Calculated properties

alpha-Ga₂O₃ (space group R3̄c, rhombohedral), P at the O position (P_O), net charge +5, off-centre P in the optimised geometry, akin to an interstitial with an adjacent vacancy
functional: HSE06
length of each of the 2 shortest P–O contacts, counting neighbors of P and of its unrelaxed position: 1.53 Å
P–O bond-stretching force constant k (2 closest O among the neighbours of P and of its original site): 37.1 eV/Å²
length of each of the 2 shortest P–Ga contacts, counting neighbors of P and of its unrelaxed position: 2.98 Å
P–Ga bond-stretching force constant k (2 closest Ga among the neighbours of P and of its original site): 2.7 eV/Å²
distance r(P–Ga) to the 3rd–4th nearest Ga (counting atoms neighbouring P or its initial position): 3.06 Å
longitudinal spring constant between phosphorus and its 3rd through 4th nearest gallium atoms among the neighbors of its relaxed and initial positions: 1.7 eV/Å²